CaLaPd5Ge2 (P4/mmm)
functional: DFT (r2SCAN)
average QTAIM charge of Ca: 1.46 e
average QTAIM charge of La: 1.50 e
average QTAIM charge of Pd: -0.57 e
average QTAIM charge of Ge: -0.06 e

C$_{18}$H$_{34}$N$_{4}$O$_{6}$ (P-1, No. 2)
functional: r2SCAN+rVV10
average QTAIM charge of C: 0.45 e
average QTAIM charge of H: 0.13 e
average QTAIM charge of O: -1.27 e
average QTAIM charge of N: -1.26 e